Compound, Case, Method, Remark, "ΔQ relative to Ta self-diffusion (ΔE_m − E_b, vacancy mechanism, E_b > 0 for attraction) [eV]"
Ta-site Ag in amorphous Ni50Ta50, mean over sites, PBEsol on r²SCAN geometries, the same calculation in r2SCAN missed its lab check; a learned potential made the glass; only 2 sites gave a value; sites were chosen for an easy hop of the host's atom, -0.07